Task: estimate the r²SCAN+rVV10 result for a bilayer of BiTeCl (Te-Bi-Cl from the bottom) on BiTeCl (Cl-Bi-Te from the bottom) in AcB CbA stacking (sites lettered from the bottom, anions in capitals) (remark: not checked against measurements).
Answer: interlayer spacing between the facing atomic planes 3.395 Å, interlayer shear mode of rigid layers 11.5 cm-1 and interlayer breathing mode of rigid layers 23.4 cm-1

Q: What does optB86b-vdW give for a parallel bilayer of H-WTe2 on GaS in AbbA BcB stacking (sites lettered from the bottom, anions in capitals, strained to a common lattice) (remark: not checked against measurements; sensitive to the choice of valence shells)?
A: The interlayer spacing between the facing atomic planes is 3.363 Å.

Task: estimate the DFT (LDA) result for 2L MoSi$_{2}$N$_{4}$ (parallel, AbBcBbA BcCaCcB) (at -4% biaxial strain, sites lettered from the bottom, anions in capitals) (remark: not checked against measurements).
Answer: interlayer spacing between the facing atomic planes 3.014 Å, electrostatic potential step (vacuum above minus below) 79.9 mV, interlayer shear mode of rigid layers 14.0 cm-1, interlayer breathing mode of rigid layers 26.5 cm-1 and mean electrostatic potential at the upper layer's atoms minus the lower's 77.7 mV

Q: What does r²SCAN+rVV10 give for a bilayer van der Waals heterostructure of MgCl$_{2}$ on SnS$_{2}$ with parallel AbC AbC stacking (sites lettered from the bottom, anions in capitals, strained to a common lattice) (remark: not checked against measurements)?
A: The interlayer spacing between the facing atomic planes is 3.146 Å, the electrostatic potential step (vacuum above minus below) is 95.3 mV, the interlayer shear mode of rigid layers is 18.5 cm-1, the interlayer breathing mode of rigid layers is 36.8 cm-1 and the electron transfer from the lower layer to the upper is -2.53 ×10¹² cm⁻².

Task: estimate the DFT (LDA) result for a SnS$_{2}$-supported ZrSSe layer (Se-Zr-S bottom to top) in AbC AbC registry (sites lettered from the bottom, anions in capitals, strained to a common lattice) (remark: not checked against measurements).
Answer: interlayer spacing between the facing atomic planes 2.736 Å, electrostatic potential step (vacuum above minus below) 104.7 mV, interlayer shear mode of rigid layers 24.1 cm-1 and interlayer breathing mode of rigid layers 38.6 cm-1

Q: What does optB86b-vdW give for a vdW bilayer of GaS with zero twist angle and AbbA BccB stacking (under a vertical pressure of 1 GPa, sites lettered from the bottom, anions in capitals) (remark: not checked against measurements)?
A: The interlayer spacing between the facing atomic planes is 2.968 Å, the electrostatic potential step (vacuum above minus below) is -22.5 mV, the interlayer shear mode of rigid layers is 20.1 cm-1, the interlayer breathing mode of rigid layers is 37.7 cm-1 and the mean electrostatic potential at the upper layer's atoms minus the lower's is -22.2 mV.

Task: estimate the rev-vdW-DF2 result for a HfSe$_{2}$-supported HfSSe layer (Se-Hf-S bottom to top) in AbC AbC registry (sites lettered from the bottom, anions in capitals, strained to a common lattice) (remark: not checked against measurements; sensitive to the choice of valence shells).
Answer: interlayer spacing between the facing atomic planes 3.018 Å

Q: What does DFT (LDA) give for the AbbA BccB-stacked GaSe-type Ga$_{2}$SeTe bilayer, upper layer Te-Ga-Ga-Se and lower layer Se-Ga-Ga-Te from the bottom (sites lettered from the bottom, anions in capitals) (remark: not checked against measurements)?
A: The interlayer spacing between the facing atomic planes is 3.339 Å, the electrostatic potential step (vacuum above minus below) is -42.0 mV, the interlayer shear mode of rigid layers is 14.3 cm-1, the interlayer breathing mode of rigid layers is 23.7 cm-1 and the mean electrostatic potential at the upper layer's atoms minus the lower's is -44.6 mV.